First-principles data

RePt (P6$_{3}$/mmc) by DFT-r2SCAN → G-modulus 154 GPa, modulus of elasticity 402 GPa
C11b NbSi$_{2}$ (I4/mmm), (101) face by DFT-r2SCAN → WF 4.85 eV [lab value: NbSi2 (P6222): work function = 4.34 eV]
PdGe4O4 (F-43m), interstitial H by the study of a defect in HSE06 (with r2SCAN+rVV10's lattice and size correction) → E$_{C}$ − E$_{D}$ of interstitial hydrogen (HSE06) 1.61 eV, defect acceptor ionization energy E$_{A}$ − E$_{V}$ calculated with HSE06 1.91 eV, deepest defect transition level measured from the nearer of the VBM and CBM (HSE06) 1.61 eV, formation energy of interstitial H⁺ at the valence band maximum (HSE06, relative to H$_{2}$ gas) -0.52 eV
ThPdSn (F-43m), (100) surface by DFT-r2SCAN → WF 3.56 eV
BaMgSb (P4/nmm), (111) face by DFT-r2SCAN → γ$_{surf}$ 0.33 J m-2
Pb$_{2}$MgNb$_{2}$O$_{10}$ (P2$_{1}$) by DFT-HSE06 → calculated bandgap 1.77 eV
GeAsS3Cl (P-3) by HSE06+D3 → net magnetization 0.00 μB/atom
Y$_{4}$ThN$_{5}$ (I4/m) by DFT-r2SCAN → formation energy -1.92 eV per atom